LaCo2Al (space group P63/mmc) | DFT (r2SCAN) | plasma energy ħω_p 3.85 eV | root-mean-square Fermi velocity 4.39 ×10⁵ m/s | product of resistivity and mean free path 16.4 ×10⁻¹⁶ Ω m² | minimum unscreened plasma frequency 3.18 eV | maximum plasma energy ħω_p 4.14 eV | figure of merit ρλ along the optimal transport axis 14.9 ×10⁻¹⁶ Ω m²
monoclinic Zr7In3 (space group C2/m) | DFT (r2SCAN) | plasma energy ħω_p 2.59 eV | root-mean-square Fermi velocity 2.36 ×10⁵ m/s | product of resistivity and mean free path 18.5 ×10⁻¹⁶ Ω m² | minimum unscreened plasma frequency 2.22 eV | maximum plasma energy ħω_p 2.83 eV | figure of merit ρλ along the optimal transport axis 15.9 ×10⁻¹⁶ Ω m²